Computed values

- NaBiSiO₅ in C2/c: the study of doping limits (r2SCAN, against HSE06's band edges) n-type dopability limit below the conduction-band minimum (CBM) -0.33 eV
- tantalum dioxychloride in Cmcm: the study of doping limits (r2SCAN+rVV10, against HSE06's band edges) n-type dopability limit below the conduction-band minimum (CBM) -0.28 eV
- Hg₃CdTe₄ in P-43m: the study of doping limits (r2SCAN+rVV10, against HSE06's band edges) n-type dopability limit below the conduction-band minimum (CBM) -0.52 eV, VBM-referenced Fermi energy at the hole-doping limit -0.30 eV, min(n-type doping limit below CBM, p-type doping limit above VBM) -0.52 eV
- NdHfSbO₆ in P312: the study of doping limits (r2SCAN, against HSE06's band edges) n-type dopability limit below the conduction-band minimum (CBM) 1.50 eV, VBM-referenced Fermi energy at the hole-doping limit 2.87 eV
- GeSi₃H₂Cl₂ in Pm: the study of doping limits (r2SCAN+rVV10, against HSE06's band edges) n-type dopability limit below the conduction-band minimum (CBM) 0.45 eV
- titanium disulfide in R-3m: the study of doping limits (r2SCAN+rVV10, against HSE06's band edges) n-type dopability limit below the conduction-band minimum (CBM) -0.45 eV, VBM-referenced Fermi energy at the hole-doping limit 0.32 eV, min(n-type doping limit below CBM, p-type doping limit above VBM) -0.45 eV
- Li₂AuSc₂O₄Cl in R-3m: the study of doping limits (r2SCAN, against HSE06's band edges) n-type dopability limit below the conduction-band minimum (CBM) 2.70 eV
- Ag₃SbS₄ in Pmn2₁: the study of doping limits (r2SCAN, against HSE06's band edges) n-type dopability limit below the conduction-band minimum (CBM) -0.06 eV, VBM-referenced Fermi energy at the hole-doping limit 0.04 eV